Crystal & Symmetry & Theory & Elastic shear modulus [GPa] & Young's modulus of elasticity [GPa] \\
\hline
tetragonal MgCo2Be8Si & I-42d & r2SCAN & 160 & 353 \\
orthorhombic WFe3P2 & Pmn21 & r2SCAN & 109 & 283 \\